Computed values

r2SCAN predicts that a (112)-oriented surface of Hf2PdN (space group P4/nmm, tetragonal) has a workfunction of 3.57 eV.

r2SCAN gives Ni6OsZn (space group Fm-3m, cubic) a maximum local magnetic moment of 0.77 μB, a saturation magnetic polarisation J_s of 0.43 T, a spin polarization ratio at the Fermi energy (absolute value) of 16 % and a magnetic energy difference ΔE = E_other − E_FM (lowest-energy other order) of 20 meV per magnetic atom.

HSE06 gives AsSe2 (space group C2/m) a calculated bandgap of 1.15 eV.

r2SCAN gives V3Ni (space group Pm-3n) a shear elastic modulus of 105 GPa and a modulus of elasticity of 269 GPa.

r2SCAN gives Co3WN4 (space group I-42m, tetragonal) a calculated density of 7.70 g/cm^3, a formation energy with respect to competing phases of 69 meV atom⁻¹ and a cohesive energy E_c of 5.27 eV atom⁻¹.

HSE06 gives Nd2CuInS5 (space group Pnma, orthorhombic) (remark: 4f levels left out) a calculated smallest direct gap of 1.89 eV and a calculated band gap in the presence of spin-orbit coupling of 1.86 eV.

r²SCAN+rVV10 predicts that a (100)-oriented surface of aluminium monotelluride (AlTe) (space group C2/m, monoclinic) has a valence band maximum below the vacuum level of 5.24 eV.

HSE06 predicts that Al18AsN17 (space group Pmc21) has a calculated bandgap of 3.34 eV.

r²SCAN+U, with faces that a learned potential relaxed and DFT didn't gives Rb2NaFeF6 (space group Fm-3m) a nanoparticle formation energy ΔE_f at a size of 5 nm, using slab models relaxed only with a machine-learned interatomic potential of -2.912 eV atom⁻¹.

r2SCAN gives Hf2N2Po (space group P21/c, monoclinic) a magnetic moment per atom of 0.00 μB/atom.

HSE06 gives Mg3HgSn2Se8 (space group C2/m, monoclinic) a calculated bandgap of 0.80 eV.

HSE06 gives Pd6AsS (space group C2, monoclinic) a calculated bandgap of 0.00 eV.

r2SCAN gives Mg3CdS4 (space group P-43m) a bulk modulus K of 60 GPa.

r2SCAN gives CoPt2Al6 (space group Immm) a shear elastic modulus of 46 GPa and a modulus of elasticity of 124 GPa.

HSE06 predicts that CaMgSnS4 (space group P2/m, monoclinic) has a calculated smallest direct gap of 2.30 eV.

r2SCAN predicts that a (001)-oriented surface of WNiP6 (space group C2/m, monoclinic) has a workfunction of 4.97 eV.

TASK gives MgSc2Ga2O7 (space group P63mc, hexagonal) a calculated E_g^dir − E_g (TASK) of 0.07 eV.

r²SCAN+rVV10 predicts that a (111)-oriented surface of Mg30SiTe32 (space group Cm, monoclinic) has a surface formation energy of 0.47 J/m^2.

r2SCAN gives Th4CN3 (space group R-3m, rhombohedral) a bulk modulus K of 177 GPa.

r²SCAN+rVV10 gives B2ONF (space group Cmcm, orthorhombic) a magnetic moment per atom of 0.00 μB/atom.

r2SCAN predicts that IrPd4Cu9Ga2 (space group Cmmm, orthorhombic) has a shear elastic modulus of 55 GPa and a modulus of elasticity of 150 GPa.

r²SCAN+rVV10 gives ScAsS (space group P4/nmm, tetragonal) a magnetic moment per atom of 0.00 μB/atom.

r2SCAN predicts that a (211)-oriented surface of OI-hafnium(IV) oxide has a valence band maximum below the vacuum level of 7.05 eV.

r²SCAN+rVV10 gives Pb2AcBr2F5 (space group P4/nmm, tetragonal) a magnetic moment per atom of 0.00 μB/atom.